Simulation summary

According to SOGGA, Sr2AgLiAs2 (space group P-4m2) has a mixing enthalpy with respect to P4/nmm LiSrAs and P4/nmm AgSrAs of -17.44 meV per atom.